First-principles data

Q: What does HSE give for rhombohedral Zn$_{2}$SeTe (space group R3m) (R3m ordering, 25% unlike pairs)?
A: The V/N is 26 Å³ per atom.